{"compound": "CsKAg2ZrS4", "space_group": "P2", "system": "+1.2% biaxial strain in the (010) plane", "method": "DFT-r2SCAN", "elastic strain energy [meV/atom]": 1.330, "mean in-plane normal stress in the tension-positive convention [GPa]": 0.610}
{"compound": "BiAuKRb", "space_group": "Ama2", "method": "DFT-HSE06", "bulk modulus [GPa]": 15}
{"compound": "Al2In2N3Sb", "space_group": "Cm", "method": "PET-MAD-S 1.6 (machine-learned potential)", "ΔH_f [eV per atom]": -0.3}
{"compound": "HfZr4", "space_group": "Immm", "method": "DFT-PBEsol", "bulk modulus [GPa]": 102}